compound	space group	case	method	remark	result	lab value
TaNb2Mn	Immm	-	r²SCAN+rVV10	-	density of states within about 0.2 eV of the Fermi level 0.567 states/eV per atom; mean Fermi velocity 5.358 10⁵ m/s	-
InCuNiHf	F-43m, #216	-3% biaxial strain in the (001) plane, other dimensions held	hybrid DFT (HSE06)	-	density of states within about 0.2 eV of the Fermi level 0.275 states/eV per atom; mean Fermi velocity 5.716 10⁵ m/s; energy relative to the unstrained cell 29.58 meV/atom; mean in-plane stress, positive in tension -10.85 GPa	-
AgLa<sub>2</sub>Mg	Fm-3m, #225	-	hybrid DFT (HSE06)	-	density of states within about 0.2 eV of the Fermi level 0.988 states/eV per atom; mean Fermi velocity 3.443 10⁵ m/s; shear modulus (Hill average) 15.64 GPa; Young's modulus (Hill average) 41.53 GPa; elastic constant C11 48.34 GPa; elastic constant C12 36.12 GPa	-
ordered W<sub>0.375</sub>Mo<sub>0.625</sub>	P4/mmm, #123	-	DFT (r2SCAN)	doubtful	density of states within about 0.2 eV of the Fermi level 0.440 states/eV per atom	-
Cu<sub>5</sub>Au	P-62m, #189	-	DFT (r2SCAN)	-	density of states within about 0.2 eV of the Fermi level 0.311 states/eV per atom; Drude plasma energy (mean over directions) 8.113 eV; Drude plasma energy (in the basal plane) 8.138 eV; Drude plasma energy (along c) 8.062 eV; resistivity times mean free path, ρλ (mean over directions) 7.723 10⁻¹⁶ Ω m²; resistivity times mean free path, ρλ (in the basal plane) 7.497 10⁻¹⁶ Ω m²	-
HfNb2Mo3	P4/mmm	-	DFT (PBEsol)	-	density of states within about 0.2 eV of the Fermi level 1.010 states/eV per atom; shear modulus (Hill average) 59.51 GPa; Young's modulus (Hill average) 162.9 GPa; elastic constant C11 331.3 GPa; elastic constant C12 157.3 GPa; elastic constant C13 143.1 GPa	-
AlZn<sub>2</sub>AgCa	Imm2, #44	-	SCAN	-	density of states within about 0.2 eV of the Fermi level 0.470 states/eV per atom	-
Rh<sub>7</sub>Ta	Fm-3m, #225	-	rev-vdW-DF2	-	density of states within about 0.2 eV of the Fermi level 1.014 states/eV per atom	-
SnCuIn<sub>2</sub>	Pm, #6	-	DFT (LDA)	-	density of states within about 0.2 eV of the Fermi level 0.368 states/eV per atom; mean Fermi velocity 8.851 10⁵ m/s	-
Pt2CuAl2	P3m1	on the lattice of Ni2CuAl2	DFT (LDA)	-	density of states within about 0.2 eV of the Fermi level 0.388 states/eV per atom	-
TiZrGe	Ima2	-	DFT (r2SCAN)	-	density of states within about 0.2 eV of the Fermi level 0.471 states/eV per atom; Drude plasma energy (mean over directions) 3.232 eV; resistivity times mean free path, ρλ (mean over directions) 18.88 10⁻¹⁶ Ω m²	-
CuSc<sub>4</sub>Mg<sub>3</sub>	P4/mmm, #123	-	SOGGA11	-	density of states within about 0.2 eV of the Fermi level 1.107 states/eV per atom	-
V<sub>2</sub>TaHfGe<sub>2</sub>	P4mm, #99	-	LAK	-	density of states within about 0.2 eV of the Fermi level 0.351 states/eV per atom	-
Au<sub>2</sub>RhSc	P4/mmm, #123	-	HISS	-	density of states within about 0.2 eV of the Fermi level 0.128 states/eV per atom	-
fluorite-type CoSi<sub>2</sub>	-	+1% biaxial strain in the (001) plane	DFT (PBEsol)	-	density of states within about 0.2 eV of the Fermi level 0.347 states/eV per atom; mean Fermi velocity 7.388 10⁵ m/s; Drude plasma energy (mean over directions) 6.404 eV; Drude plasma energy (in the basal plane) 6.461 eV; Drude plasma energy (along c) 6.288 eV; resistivity times mean free path, ρλ (mean over directions) 9.265 10⁻¹⁶ Ω m²	unstrained CoSi2 (Fm-3m): plasma energy = 5.8 eV (optical)
Ga<sub>2</sub>Ag<sub>2</sub>LaSr	P-3m1, #164	-	DFT (r2SCAN)	-	density of states within about 0.2 eV of the Fermi level 0.893 states/eV per atom	-
Rb2NaCaF6	Fm-3m	pressure: 3 GPa	DFT (LDA)	doubtful: a missing or small moment may come from starting with too little spin, or none	density of states within about 0.2 eV of the Fermi level 1.880 states/eV per atom	-
Pt2Mo-type Ni<sub>2</sub>Mo	-	-4.5% biaxial strain in the (001) plane	r²SCAN-L	-	density of states within about 0.2 eV of the Fermi level 0.660 states/eV per atom; mean Fermi velocity 4.010 10⁵ m/s; energy relative to the unstrained cell 68.51 meV/atom; mean in-plane stress, positive in tension -19.59 GPa	-
IrErSi<sub>3</sub>	I4mm, #107	-	DFT (r2SCAN)	-	density of states within about 0.2 eV of the Fermi level 1.099 states/eV per atom; spin polarisation near the Fermi level -78.65 %; largest spin moment on one atom 2.619 μB	-
ordered CdSe<sub>0.8</sub>Te<sub>0.2</sub>	R-3m, #166	-	mTASK	-	density of states within about 0.2 eV of the Fermi level 0.088 states/eV per atom	-
ordered RuGe<sub>0.5</sub>Sn<sub>0.5</sub>	P4/mmm, #123	-	r²SCAN+rVV10	-	density of states within about 0.2 eV of the Fermi level 0.199 states/eV per atom; mean Fermi velocity 6.426 10⁵ m/s	-
antiperovskite InSc<sub>3</sub>N	Pm-3m, #221	-3.6% uniaxial strain along [110]	DFT (PBEsol)	-	density of states within about 0.2 eV of the Fermi level 0.448 states/eV per atom; energy relative to the unstrained cell 15.89 meV/atom; uniaxial stress, positive in tension -8.475 GPa	-
CoPtMo<sub>2</sub>	Pmm2, #25	-	DFT (LDA)	-	density of states within about 0.2 eV of the Fermi level 0.654 states/eV per atom; mean Fermi velocity 4.278 10⁵ m/s	-
VWN	P2/m, #10	-	hybrid DFT (HSE06)	-	density of states within about 0.2 eV of the Fermi level 0.325 states/eV per atom	-